Calculated properties

## baddeleyite (zirconium(IV) oxide), gallium–vacancy defect pair (Ga_Zr–V_O), charge +2, spin 1/2, on the O site with 3 Zr at a mean 2.09 Å, about C1 symmetry, nucleus: Zr with 7 O at 2.04 to 2.28 Å, 4.7 Å from the atom with the most spin
HSE06 results
remark: the isotropic part is numerically unsure by about 3 MHz; the isotropic part lacks core polarization
zirconium-91 principal hyperfine coupling (smallest in magnitude): -1.71 MHz
intermediate-magnitude principal value of the ⁹¹Zr hyperfine tensor: -1.73 MHz
largest-magnitude principal value of the ⁹¹Zr hyperfine tensor: -5.59 MHz

## HfZrO4 (space group Pc), Al on Hf's site next to W on Hf's site, polar orthorhombic phase, Hf and Zr in alternate (001) planes, charge -2, spin 3/2, about C1 symmetry, nucleus: Zr with 7 O at 2.04 to 2.24 Å, 3.39 Å from the atom with the most spin
HSE06 results
remark: hardly checked against measurements for such a metal; the isotropic part is numerically unsure by about 3 MHz; the isotropic part lacks core polarization
zirconium-91 principal hyperfine coupling (smallest in magnitude): -5.45 MHz
intermediate-magnitude principal value of the ⁹¹Zr hyperfine tensor: -6.15 MHz
largest-magnitude principal value of the ⁹¹Zr hyperfine tensor: -6.45 MHz